Calculated properties

## hematite (Fe2O3), FM
DFT (r2SCAN) results
lattice constant a: 5.094 Å
unit-cell edge length c: 13.77 Å
density: 5.144 g/cm3
average nearest-neighbor distance: 1.966 Å
experiment: Fe2O3 (hematite (alpha), R-3c): a = 5.034, c = 13.749 Å; Fe2O3 (hematite, R-3c): density = 5.27 g/cm³ (X-ray)